| Compound | Space group | Theory | Result |
|---|---|---|---|
| tetragonal Al₂CrCuIr₂Ti₂ | #115 | r2SCAN | nearest-neighbour Cu–Al distance 2.60 angstrom; nearest-neighbour Ir–Al distance 2.60 angstrom; nearest-neighbour Ti–Ir distance 2.62 angstrom; nearest-neighbour Ti–Cr distance 2.64 angstrom |
| Ag5Ga3 | P-4m2 | r2SCAN | unscreened free-electron (Drude) plasma energy 6.41 eV; smallest principal Drude plasma energy ħω_p 4.89 eV; lowest plasmon excitation energy 10.02 eV; Q_LSP (−ε′/ε″) at 633 nm 0.92; solar absorptance α_s (opaque) 22 %; T_vis of a 10 nm film 20 % |
| orthorhombic NSc₄Te₃ | #65 | r2SCAN | mean atomic volume 21.8 Å3/atom |
| tetragonal AuNTi₂V | #123 | r2SCAN | titanium electric field gradient (V_zz) -7.27 ×10²¹ V/m²; titanium electric field gradient (EFG) asymmetry parameter 0.07; magnitude of the Ti quadrupole coupling constant 43.4 MHz; highest nuclear quadrupole resonance frequency of titanium 9.29 MHz; vanadium electric field gradient (V_zz) -7.16 ×10²¹ V/m²; vanadium electric field gradient (EFG) asymmetry parameter 0.00 |
| tetragonal GeNb₉Pt₄ | #140 | r2SCAN | reflectance at 450 nm 58 %; reflectance at 550 nm 61 %; reflectance at 633 nm 63 %; reflectance at 650 nm 64 % |
| monoclinic Au₅In₄ | #12 | r2SCAN | heat of formation -0.13 eV per atom |
| monoclinic F₈InPd₂ | #12 | r2SCAN+rVV10 | average QTAIM atomic volume of Pd 13.7 Å^3; average QTAIM atomic volume of In 11.1 Å^3; average QTAIM atomic volume of F 13.4 Å^3 |
| HfIrGa5 | P4/mmm | r2SCAN | calculated energy band gap 0.00 eV |